Simulation summary

hafnium zirconate (P-1, no. 2), bismuth-on-zirconium substitution (Bi_Zr), an ordered alloy, with the pure elements as reservoirs; r2SCAN with HSE06 band edges (remark: not checked against measurements); ΔHf (EF = E_VBM + Eg/2): 8.28 eV; favored charge state for the Fermi level at the gap center: -1 e
bixbyite indium sesquioxide (Ia-3, no. 206), rhenium-on-indium substitution (Re_In), on the 24d site with 6 O neighbours at a mean 2.19 Å, with the pure elements as reservoirs; rev-vdW-DF2 with HSE06 band edges (remark: a lower state may be missing; not checked against measurements); ΔHf (EF = E_VBM + Eg/2): -1.52 eV; favored charge state for the Fermi level at the gap center: 3 e
zinc-blende boron monophosphide, nitrogen-on-phosphorus substitution (N_P), with the pure elements as reservoirs; rev-vdW-DF2 with HSE06 band edges (remark: not checked against measurements); ΔHf (EF = E_VBM + Eg/2): 1.04 eV; favored charge state for the Fermi level at the gap center: 0.00 e
wurtzite cadmium(II) selenide (P63mc, no. 186), indium-on-cadmium substitution (In_Cd), with the pure elements as reservoirs; r2SCAN+rVV10 with HSE06 band edges (remark: not checked against measurements); ΔHf (EF = E_VBM + Eg/2): -0.31 eV; favored charge state for the Fermi level at the gap center: 1 e
cassiterite (stannic oxide), silver-on-tin substitution (Ag_Sn), with the pure elements as reservoirs; r2SCAN with HSE06 band edges (remark: not checked against measurements); ΔHf (EF = E_VBM + Eg/2): 7.17 eV; favored charge state for the Fermi level at the gap center: 0.00 e
ZrO2 (Pca21), interstitial C, with the pure elements as reservoirs; HSE (remark: a lower state may be missing; not checked against measurements); ΔHf (EF = E_VBM + Eg/2): 4.50 eV; favored charge state for the Fermi level at the gap center: 4 e; formation energy at the VBM for charge state +4: -6.55 eV; formation energy at the VBM for charge state +2: -0.82 eV; formation energy at the VBM for charge state 0: 6.00 eV; formation energy at the VBM for charge state -1: 9.50 eV
tungstic oxide (P21/c, no. 14), silicon interstitial defect (Si_i), with the pure elements as reservoirs; HSE (remark: a lower state may be missing; not checked against measurements); ΔHf (EF = E_VBM + Eg/2): -6.44 eV; favored charge state for the Fermi level at the gap center: 4 e; formation energy at the VBM for charge state +4: -12.67 eV
2H-tungsten(IV) selenide (P63/mmc, no. 194), titanium interstitial defect (Ti_i), with the pure elements as reservoirs; HSE (remark: a lower state may be missing; a hybrid suits this metal reservoir poorly; not checked against measurements); ΔHf (EF = E_VBM + Eg/2): 1.59 eV; favored charge state for the Fermi level at the gap center: 2 e; formation energy at the VBM for charge state +2: 0.08 eV; formation energy at the VBM for charge state +1: 1.16 eV; formation energy at the VBM for charge state 0: 2.61 eV
cubic strontium titanium oxide, copper-on-titanium substitution (Cu_Ti), with the pure elements as reservoirs; rev-vdW-DF2 with HSE06 band edges (remark: not checked against measurements); ΔHf (EF = E_VBM + Eg/2): 8.90 eV; favored charge state for the Fermi level at the gap center: -1 e
tetragonal perovskite barium titanium oxide, nitrogen-on-oxygen substitution (N_O), on the 2c site with 2 Ti neighbours at a mean 1.99 Å, in the growth that favours it most, with chemical potentials relative to the elements of -1.03 eV for N and -4.11 eV for O; r2SCAN with HSE06 band edges (remark: the perfect host is probably unstable at 0 K; not checked against measurements); ΔHf (EF = E_VBM + Eg/2): 1.92 eV
α-aluminium oxide (R-3c, no. 167), carbon-on-aluminum substitution (C_Al), with the pure elements as reservoirs; r2SCAN with HSE06 band edges (remark: not checked against measurements); ΔHf (EF = E_VBM + Eg/2): 9.29 eV; favored charge state for the Fermi level at the gap center: 1 e
bixbyite yttrium(III) oxide, hydrogen interstitial defect (H_i), with the pure elements as reservoirs; HSE (remark: a lower state may be missing; not checked against measurements); ΔHf (EF = E_VBM + Eg/2): 0.00 eV; favored charge state for the Fermi level at the gap center: 1 e; formation energy at the VBM for charge state +1: -2.83 eV; formation energy at the VBM for charge state -1: 4.14 eV
α-germanium monoselenide, nickel interstitial defect (Ni_i), with the pure elements as reservoirs; r2SCAN+rVV10 with HSE06 band edges (remark: a lower state may be missing; not checked against measurements); ΔHf (EF = E_VBM + Eg/2): 0.73 eV; favored charge state for the Fermi level at the gap center: 0.00 e
B-tantalum(V) oxide (C2/c, no. 15), gadolinium-on-tantalum substitution (Gd_Ta), with the pure elements as reservoirs; r2SCAN with HSE06 band edges (remark: the guest's 4f shell is frozen; not checked against measurements); ΔHf (EF = E_VBM + Eg/2): 1.64 eV; favored charge state for the Fermi level at the gap center: -2 e
β-Si3N4 (P63/m), Ag on Si's site, with the pure elements as reservoirs; HSE (remark: not checked against measurements); ΔHf (EF = E_VBM + Eg/2): 8.31 eV; favored charge state for the Fermi level at the gap center: -2 e; formation energy at the VBM for charge state +1: 11.12 eV; formation energy at the VBM for charge state 0: 11.26 eV; formation energy at the VBM for charge state -1: 12.20 eV; formation energy at the VBM for charge state -2: 14.08 eV
2H-molybdenum(IV) selenide (P63/mmc, no. 194), arsenic-on-selenium substitution (As_Se), with the pure elements as reservoirs; HSE (remark: not checked against measurements); ΔHf (EF = E_VBM + Eg/2): 1.03 eV; favored charge state for the Fermi level at the gap center: -1 e; formation energy at the VBM for charge state 0: 1.57 eV; formation energy at the VBM for charge state -1: 1.74 eV
BiSbTe3 (P2/m), La on Bi's site, an ordered alloy, with the pure elements as reservoirs; r2SCAN+rVV10 with HSE06 band edges (remark: an unsure finite-size correction; not checked against measurements); ΔHf (EF = E_VBM + Eg/2): -3.40 eV; favored charge state for the Fermi level at the gap center: 0.00 e
anatase (titania), phosphorus interstitial defect (P_i), with the pure elements as reservoirs; rev-vdW-DF2 with HSE06 band edges (remark: a lower state may be missing; an unsure finite-size correction; not checked against measurements); ΔHf (EF = E_VBM + Eg/2): -5.39 eV; favored charge state for the Fermi level at the gap center: 5 e
YAl3N4 (Cm, no. 8), silicon-on-yttrium substitution (Si_Y), an ordered alloy, with the pure elements as reservoirs; rev-vdW-DF2 with HSE06 band edges (remark: not checked against measurements); ΔHf (EF = E_VBM + Eg/2): -1.51 eV; favored charge state for the Fermi level at the gap center: 1 e
GaAl7N8 (Cm), P on Ga's site, an ordered alloy, with the pure elements as reservoirs; rev-vdW-DF2 with HSE06 band edges (remark: not checked against measurements); ΔHf (EF = E_VBM + Eg/2): 1.27 eV; favored charge state for the Fermi level at the gap center: 2 e
Si2ON2 (Cmc21), Be on Si's site, with the pure elements as reservoirs; r2SCAN with HSE06 band edges (remark: an unsure finite-size correction; not checked against measurements); ΔHf (EF = E_VBM + Eg/2): 1.84 eV; favored charge state for the Fermi level at the gap center: -2 e
cubic boron monoarsenide (F-43m, no. 216), nitrogen interstitial defect (N_i), with the pure elements as reservoirs; HSE (remark: a lower state may be missing; not checked against measurements); ΔHf (EF = E_VBM + Eg/2): 3.76 eV; favored charge state for the Fermi level at the gap center: 0.00 e; formation energy at the VBM for charge state +1: 3.10 eV; formation energy at the VBM for charge state 0: 3.76 eV; formation energy at the VBM for charge state -1: 4.73 eV
hexagonal La2O3 (P-3m1), Gd on La's site, with the pure elements as reservoirs; rev-vdW-DF2 with HSE06 band edges (remark: the guest's 4f shell is frozen; not checked against measurements); ΔHf (EF = E_VBM + Eg/2): 0.07 eV; favored charge state for the Fermi level at the gap center: 0.00 e
zinc-blende aluminium arsenide, beryllium-on-aluminum substitution (Be_Al), with the pure elements as reservoirs; rev-vdW-DF2 with HSE06 band edges (remark: not checked against measurements); ΔHf (EF = E_VBM + Eg/2): 0.74 eV; favored charge state for the Fermi level at the gap center: -1 e
YAG (Y3Al5O12) (Ia-3d), interstitial P, with the pure elements as reservoirs; rev-vdW-DF2 with HSE06 band edges (remark: a lower state may be missing; an unsure finite-size correction; not checked against measurements); ΔHf (EF = E_VBM + Eg/2): 4.67 eV; favored charge state for the Fermi level at the gap center: 3 e
alpha-quartz silicon dioxide, boron interstitial defect (B_i), with the pure elements as reservoirs; r2SCAN with HSE06 band edges (remark: a lower state may be missing; not checked against measurements); ΔHf (EF = E_VBM + Eg/2): 3.51 eV; favored charge state for the Fermi level at the gap center: 1 e
zinc-blende gallium(III) arsenide, vanadium-on-gallium substitution, with the pure elements as reservoirs; r2SCAN with HSE06 band edges (remark: not checked against measurements); ΔHf (EF = E_VBM + Eg/2): 0.76 eV; favored charge state for the Fermi level at the gap center: 0.00 e
AlSb (F-43m), Ta on Al's site, with the pure elements as reservoirs; HSE (remark: a hybrid suits this metal reservoir poorly; not checked against measurements); ΔHf (EF = E_VBM + Eg/2): 2.95 eV; favored charge state for the Fermi level at the gap center: 0.00 e; formation energy at the VBM for charge state +1: 2.61 eV; formation energy at the VBM for charge state 0: 2.95 eV; formation energy at the VBM for charge state -1: 4.57 eV; formation energy at the VBM for charge state -2: 6.27 eV
InAl7N8 (Cm, no. 8), chromium-on-indium substitution (Cr_In), an ordered alloy, with the pure elements as reservoirs; HSE (remark: a hybrid suits this metal reservoir poorly; not checked against measurements); ΔHf (EF = E_VBM + Eg/2): -0.92 eV; favored charge state for the Fermi level at the gap center: 1 e; formation energy at the VBM for charge state +2: -3.29 eV; formation energy at the VBM for charge state +1: -3.20 eV; formation energy at the VBM for charge state 0: -0.68 eV; formation energy at the VBM for charge state -1: 2.87 eV
2H-WS2 (P63/mmc), interstitial Cu, with the pure elements as reservoirs; rev-vdW-DF2 with HSE06 band edges (remark: a lower state may be missing; not checked against measurements); ΔHf (EF = E_VBM + Eg/2): 1.35 eV; favored charge state for the Fermi level at the gap center: 1 e
wurtzite gallium(III) nitride, selenium-on-nitrogen substitution (Se_N), with the pure elements as reservoirs; r2SCAN with HSE06 band edges (remark: not converged with the cell's size; not checked against measurements); ΔHf (EF = E_VBM + Eg/2): 1.81 eV; favored charge state for the Fermi level at the gap center: 1 e
monoclinic As2Se3 (P21/c), Na on As's site, on the 4e site with 3 Se neighbours at a mean 2.42 Å, with the pure elements as reservoirs; r2SCAN+rVV10 with HSE06 band edges (remark: not converged with the cell's size; not checked against measurements); ΔHf (EF = E_VBM + Eg/2): -0.84 eV; favored charge state for the Fermi level at the gap center: 0.00 e